SrMgAgSn$_2$ (I$\bar{4}$m2, tetragonal), uniaxial [001] strain of +3% by WC → D(E) averaged from about 0.2 eV below to about 0.2 eV above E$_F$ 0.232 states/eV per atom
Ge$_2$BiSbSe$_5$ (R3m, rhombohedral) by rVV10 → atomic volume 28 Å3/atom
Ba$_4$SeTe$_3$ (Pmmm, orthorhombic) by HSE06 → calculated band gap 2.4 eV
BaAl$_2$ (Fd$\bar{3}$m, cubic) by OFR2 → D(E) averaged from about 0.2 eV below to about 0.2 eV above E$_F$ 0.549 states/eV per atom
Rb$_2$Li$_2$SnO$_4$ (C2/m, monoclinic) by HSE06 → calculated band gap 4.3 eV
ilmenite NiTiO$_3$ (R$\bar{3}$, rhombohedral) by PBEsol+DMFT (remark: not the ground state) → maximum long-time d-shell magnetic moment in the paramagnetic phase 1.855 μB, maximum short-time (τ = 0) d-shell moment 1.898 μB
BeCu$_2$SnSeS$_3$ (P1, triclinic) by PET-MAD-S 1.6 (machine-learned potential) → lowest zone-center optical phonon frequency (negative if imaginary) 72.46 cm-1
YPd$_2$Al (P6$_3$/mmc, hexagonal), under +2.25% shear between [11$\bar{2}$0] and [1$\bar{1}$00] by PET-OMAD-S (machine-learned potential) (remark: without LO-TO splitting) → highest optical phonon frequency at Γ 298 cm-1